DFT results

Calculations on the GaIrRh2Mn4(112) surface (space group I-4m2) with r2SCAN yield a work function φ of 4.29 eV. With the free ion's multiplets, we obtain for EuCuO2 (space group R-3m) an effective magnetic moment of the free f ion at room temperature of 3.1 Bohr magnetons. With r2SCAN, we obtain for Al2ScYO6 (space group I41/a) a volumetric mass density of 4.29 g/cm^3, a ΔE vs. competing phases of 26 meV atom⁻¹ and a cohesive energy (E_coh) of 6.84 eV/atom. Calculations on the SnIn2Te(11-23) surface (space group R3m) with r2SCAN+rVV10 yield a surface energy σ of 0.46 J/m². With r2SCAN+U, we obtain for MoCuO4-III (remark: not an altermagnet) a current spin polarization along the optimal direction of 0.00 %, a maximum altermagnetic splitting ΔE_max of 0.00 eV and a mean altermagnetic spin-splitting energy ⟨ΔE⟩ of 0.000 eV. Calculations on RbPt2S3 (space group P-3m1) with HSEsol yield a calculated band gap Eg of 2.24 eV. With r2SCAN+U, we obtain for Cu2SrBaO4 (space group P42/nnm) a calculated lowest direct bandgap of 1.18 eV. With r2SCAN, we obtain for CuAuGe (space group P63/mmc) a volume of 17.1 Å^3/atom.